Calculated properties

gaseous NiCl2(NHMe2)⁺, quartet, in loosely held pieces, cation of: dichloro(dimethylamine)nickel by r2SCAN-D4//ωB97X-D3(BJ) (remark: a ground state's spin is unsure) -> electronic spin-state splitting E_doublet − E_quartet -0.59 eV
gaseous W(NtBu)(NMe2), name: (tert-butylimido)(dimethylamido)tungsten by PBE0-D3(BJ)//ωB97X-D3(BJ) (remark: the doublet is spin-contaminated, so the true gap may differ much; a ground state's spin is unsure) -> electronic spin-state splitting E_doublet − E_quartet 0.24 eV
gaseous ReF4, name: rhenium tetrafluoride by r2SCAN-D4//ωB97X-D3(BJ) (remark: the doublet is spin-contaminated, so the true gap may differ much) -> electronic spin-state splitting E_doublet − E_quartet 0.14 eV
gaseous CoMe(CO)⁺, quartet, cation of: carbonyl(methyl)cobalt by ωB97M-V//ωB97X-D3(BJ) (remark: the doublet is spin-contaminated, so the true gap may differ much) -> electronic spin-state splitting E_doublet − E_quartet 0.26 eV
gaseous Mo(O)Et, name: ethyloxomolybdenum by PBE0-D3(BJ)//ωB97X-D3(BJ) (remark: the doublet is spin-contaminated, so the true gap may differ much) -> electronic spin-state splitting E_doublet − E_quartet 0.46 eV
gaseous Co(OAc)2, name: bis(acetato)cobalt by PBE0-D3(BJ)//ωB97X-D3(BJ) -> electronic spin-state splitting E_doublet − E_quartet 0.55 eV
gaseous Mo(EtCp)2⁺, quartet, cation of: bis(ethylcyclopentadienyl)molybdenum by r2SCAN-D4//ωB97X-D3(BJ) -> electronic spin-state splitting E_doublet − E_quartet 0.27 eV
gaseous NbS, name: niobium monosulfide by r2SCAN-D4//ωB97X-D3(BJ) (remark: the doublet is spin-contaminated, so the true gap may differ much) -> electronic spin-state splitting E_doublet − E_quartet 0.45 eV
gaseous CoCl(CO)2⁺, quartet, cation of: dicarbonylchlorocobalt by ωB97M-V//ωB97X-D3(BJ) -> electronic spin-state splitting E_doublet − E_quartet 0.50 eV
gaseous Mo(acac)2⁺, quartet, cation of: bis(acetylacetonato)molybdenum by r2SCAN-D4//ωB97X-D3(BJ) -> electronic spin-state splitting E_doublet − E_quartet 0.44 eV
gaseous RhI3⁻, quartet, anion of: rhodium triiodide by B2GP-PLYP-D3(BJ)//ωB97X-D3(BJ) (remark: a ground state's spin is unsure) -> electronic spin-state splitting E_doublet − E_quartet -0.02 eV
gaseous FeCpMe(CO)⁺, quartet, cation of: carbonyl(cyclopentadienyl)(methyl)iron by PBE0-D3(BJ)//ωB97X-D3(BJ) (remark: a ground state's spin is unsure) -> electronic spin-state splitting E_doublet − E_quartet 0.34 eV